Calculated properties

crystal	symmetry	theory	width of hyperbolic range [eV]	mean interband ε2 from 800 to 2500 nm
V4W3Mo4	I4/mmm, No. 139	DFT (r2SCAN)	0.00	43
Pd6CuGa5	P2/m, No. 10	DFT (r2SCAN)	0.00	14
Mg2RhAg	P4/mmm, No. 123	DFT (r2SCAN)	0.00	24
Mg3Ni4Ga	I4/mmm, No. 139	DFT (r2SCAN)	0.00	23
YRh6Zn5	Immm	DFT (r2SCAN)	0.00	28
Cu2AsO4	I41/amd, No. 141	r2SCAN+U	0.83	0.30
Ti5Mo4In	P4/mmm, No. 123	DFT (r2SCAN)	0.00	44
BaCuN	P42/mmc	DFT (r2SCAN)	0.04	3.0
Mg4Al5	P63/mmc	DFT (r2SCAN)	0.00	65
Zr5Fe3	P4/mmm, No. 123	DFT (r2SCAN)	0.00	40
Ca2Ni3AlGe4	P-4m2, No. 115	DFT (r2SCAN)	0.00	30
MnNi4Ga3	R-3m, No. 166	DFT (r2SCAN)	0.00	22
LiCoGe	P4/nmm, No. 129	DFT (r2SCAN)	0.00	20
La5YN5	C2/m	DFT (r2SCAN)	0.12	2.9
CuAu5Bi4	I4	DFT (r2SCAN)	0.00	73
Fe6CoRh	Cmmm, No. 65	DFT (r2SCAN)	0.00	32
MgZr	P4/nmm, No. 129	DFT (r2SCAN)	0.00	39
LaPd2Cu3	Cmmm, No. 65	DFT (r2SCAN)	0.00	35
ErAl	Pbcm, No. 57	DFT (r2SCAN)	0.00	42
Y3Ir2In3	P-62m, No. 189	DFT (r2SCAN)	0.00	53
Th3Tl5	Cmcm, No. 63	DFT (r2SCAN)	0.00	46
MgPdPt3	P21/m, No. 11	DFT (r2SCAN)	0.00	51
BaNiAuP	P4/nmm, No. 129	DFT (r2SCAN)	0.17	22
Mg2ZnGa9	P4/mmm, No. 123	DFT (r2SCAN)	0.00	114
BaIr2Al3	Cmcm	DFT (r2SCAN)	0.00	37
Ca3RhZn3	C2/m, No. 12	DFT (r2SCAN)	0.00	33
BaMgPd2Zn2	P-3m1	DFT (r2SCAN)	0.00	29
Ca2RhAu3Ga4	P-4m2, No. 115	DFT (r2SCAN)	0.00	45
BiRh2Te2	P63/mmc, No. 194	r2SCAN+rVV10	0.00	41
MgPdZnGa2	P21/m, No. 11	DFT (r2SCAN)	0.00	32
YIrIn4Ga	P4/mmm, No. 123	DFT (r2SCAN)	0.00	35
Ba2PdGa2	C2/m, No. 12	DFT (r2SCAN)	0.00	32